Crystal; Case; Functional; Remark; Average initial-state Se 3d core-level shift (CLS, binding-energy scale) from pristine bulk for 4 atoms in the shell 2.5 Å from the defect center, lower in value of the shell's 2 environments [eV]; Initial-state Se 3d core-level binding energy shift relative to the pristine crystal, averaged over 2 atoms at 2.5 Å from the defect center (higher value of 2 inequivalent site types at that distance) [eV]; Initial-state W 4f core-level binding-energy shift relative to the perfect crystal, averaged over 2 atoms 3.0 Å from the defect center [eV]; Initial-state W 4f core-level binding-energy shift relative to the perfect crystal, averaged over 2 atoms 3.3 Å from the defect center [eV]; Initial-state W 4f core-level binding-energy shift relative to the perfect crystal, averaged over 2 atoms 3.6 Å from the defect center [eV]; Initial-state Se 3d core-level binding-energy shift relative to the perfect crystal, averaged over 3 atoms 4.0 Å from the defect center [eV]
2H-WSe₂; Re-on-W substitution, 2H polytype, experimental lattice constants, charge state -1; r2SCAN; such values missed their lab check, which had only other elements; -0.34; -0.23; -0.26; -0.21; -0.54; -0.27